Computed values

When an O atom (bonded to 2 Ga and 1 Zn; 2.87 Å from the defect) at interstitial H (charge -1; as H on metal; nearest metals Zn at 1.7 Å, Zn at 1.7 Å, Ga at 2.5 Å, Ga at 3.1 Å and Ga at 3.3 Å) in amorphous gallium-zinc oxide (2:1 Ga:Zn) is calculated with LAK on r2SCAN geometries (remark: such values missed their lab check; a learned potential made the glass; usually not the lowest form at this charge; includes a lasting rearrangement of the glass), the ¹⁷O quadrupolar coupling constant C_Q is 5.74 MHz.
When an O atom (neighbours Ga at 1.84 Å (which has 4 O), Ga at 1.86 Å (4 O), In at 2.14 Å (5 O); 2.4 Å from the defect) at interstitial H (charge -1; as H on metal; nearest metals Ga at 1.9 Å, In at 1.9 Å, Ga at 3.0 Å, Ga at 3.2 Å and Ga at 3.3 Å) in a-In–Ga–Zn–O with cation ratio In:Ga:Zn = 2:3:1 is calculated with HSE06 on r2SCAN geometries (remark: such values missed their lab check; a learned potential made the glass; usually not the lowest form at this charge), the ¹⁷O quadrupolar coupling constant C_Q is 5.66 MHz and the EFG asymmetry parameter η is 0.39.